{"formula": "tetragonal ordered InSb0.5As0.5", "sg": "P-4m2", "xc": "r2SCAN+D3(BJ)", "remark": "doubtful: it includes the strain energy of another functional's geometry", "mixing energy relative to InSb and InAs in the F-43m structure [meV atom⁻¹]": 24.34}